Simulation summary

With HSE06+D3, we obtain for NaH2SI [Pmma] an E_f of -0.7 eV atom⁻¹.
Calculations on ScNiAs [F-43m] with r2SCAN+rVV10 yield an E_f of -1.1 eV atom⁻¹.
Calculations on In2MoS2 [P-3m1] with r2SCAN+rVV10 yield an E_f of -0.6 eV atom⁻¹.
With r2SCAN+rVV10, we obtain for GaLiSi2N4 [Pmn21, #31] an E_f of -1.2 eV atom⁻¹.
With r2SCAN+rVV10, we obtain for BeCO3 [P1, #1] an E_f of -2.0 eV atom⁻¹. When BeCO3 (phase not stated) is measured, the formation enthalpy is -245 kcal/mol (298.15 K).
With r2SCAN+rVV10, we obtain for TiTaTe4 [P2/m] an E_f of -0.6 eV atom⁻¹.
Calculations on AlGa2Nb [I4/mmm, #139] with r²SCAN yield an E_f of -0.4 eV atom⁻¹.
With r²SCAN, we obtain for Ti2ZrS6 [C2/m, #12] an E_f of -1.6 eV atom⁻¹.
Calculations on Pb(N3)Cl [P21/m] with r2SCAN+rVV10 yield an E_f of -0.2 eV atom⁻¹.
Calculations on ZnSr2H6 [Fm-3m, #225] with r2SCAN+rVV10 yield an E_f of -0.5 eV atom⁻¹.
Calculations on SbOF [P41, #76] with r2SCAN+rVV10 yield an E_f of -1.9 eV atom⁻¹.
With r²SCAN, we obtain for PtLa8 [Fm-3m, #225] an E_f of -0.2 eV atom⁻¹.